| Crystal | Space group | Functional | Formation energy [eV per atom] |
|---|---|---|---|
| AlK5Ge8 | R-3m | r²SCAN | -0.2 |
| PdV7 | I4/mmm | r²SCAN | -0.1 |
| NiErSi2 | Cmcm | r²SCAN | -0.9 |
| Sr5Mg19Ge12 | P-62m | r²SCAN | -0.5 |